Simulation summary

According to DFT-HSE06, hexagonal La₃MgAlS₇ (P6₃) has a net magnetic moment μ of 0.00 μ_B/atom.
At the DFT-r2SCAN level, rhombohedral Co₈Al (R-3) shows a net magnetic moment μ of 1.64 μ_B/atom.
According to HSEsol, cubic Rb₂CuRhCl₆ (Fm-3m) has a net magnetic moment μ of 0.00 μ_B/atom.
At the DFT-r2SCAN level, orthorhombic strontium monosilicide (Pnma) shows a net magnetic moment μ of 0.00 μ_B/atom.
According to DFT-r2SCAN, tetragonal Na₂MnSe₄ (I-42d) has a net magnetic moment μ of 0.00 μ_B/atom.
At the r2SCAN+D4 level, NO2Cl (Cmc21) shows a net magnetic moment μ of 0.00 μ_B/atom.
At the r2SCAN+rVV10 level, triclinic (Se₇S)(SCl₂)(SeCl₂) (P1) shows a net magnetic moment μ of 0.00 μ_B/atom.
According to DFT-r2SCAN, monoclinic Cs₂RbCrO₄ (P2₁) (remark: the magnetic order is undecided) has a net magnetic moment μ of 0.12 μ_B/atom.
At the DFT-r2SCAN level, orthorhombic lithium tetrahydridoborate (Ama2) shows a net magnetic moment μ of 0.00 μ_B/atom.
At the DFT-r2SCAN level, trigonal Tl₂Fe₃O₃(SO₄)₂ (P321) shows a net magnetic moment μ of 0.22 μ_B/atom.
According to DFT-PBE, Cu3Au-type PtCu₃ has a net magnetic moment μ of 0.00 μ_B/atom.
At the DFT-r2SCAN level, hexagonal ZrBeSi (P-6m2) shows a net magnetic moment μ of 0.00 μ_B/atom.
At the DFT-r2SCAN level, orthorhombic lutetium sesquitelluride (Fddd) shows a net magnetic moment μ of 0.00 μ_B/atom.
According to r2SCAN+rVV10, rhombohedral Tl₂Ni₃F₈ (R-3m) has a net magnetic moment μ of 0.46 μ_B/atom.
At the r2SCAN+rVV10 level, monoclinic ThIF₃ (P2₁/m) shows a net magnetic moment μ of 0.00 μ_B/atom.
According to r2SCAN+rVV10, tetragonal CuGaSi₂As₄ (I-42m) has a net magnetic moment μ of 0.00 μ_B/atom.
According to DFT-r2SCAN, Be2B2O5 (Imm2) has a net magnetic moment μ of 0.00 μ_B/atom.
At the DFT-r2SCAN level, tetragonal NaBS₂O₈ (P-4) shows a net magnetic moment μ of 0.00 μ_B/atom.
At the DFT-r2SCAN level, trigonal Cs₂Pb₂Si₂O₇ (P-3m1) shows a net magnetic moment μ of 0.00 μ_B/atom.
According to DFT-r2SCAN, PbO (P4/nmm) has a net magnetic moment μ of 0.00 μ_B/atom.
According to DFT-r2SCAN, Co8Ge (I4/mmm) has a net magnetic moment μ of 1.58 μ_B/atom.
According to DFT-r2SCAN, orthorhombic CaMgIr₄B₄ (F222) has a net magnetic moment μ of 0.00 μ_B/atom.
According to DFT-r2SCAN, Lu2Sc7Cl11 (Amm2) has a net magnetic moment μ of 0.02 μ_B/atom.
At the DFT-HSE06 level, monoclinic Ge(TeO₃)₂ (P2₁/c) shows a net magnetic moment μ of 0.00 μ_B/atom.